Simulation summary

* a-SiO₂ surface at a coverage of 4.1 Si-CH₃ nm⁻², etch step (*O)3Si(CH3) + H2O(g) → (*O)2Si(CH3)(OH) + *OH (H2O breaking the Si-O back bond), at the silicon atom originally bound to oxygen at 1.61, 1.64 and 1.66 Å and to carbon at 1.84 Å, with the 1.66 Å bond being cleaved, 1.45 nm² slab model: r²SCAN+rVV10 (remark: one patch of a glass that a learned potential made; one site of one small amorphous model; charges from the smooth valence density) atoms-in-molecules charge on the reacting silicon atom in the transition structure 3.11 e, atoms-in-molecules charge on the reacting hydrogen atom in the transition structure 0.67 e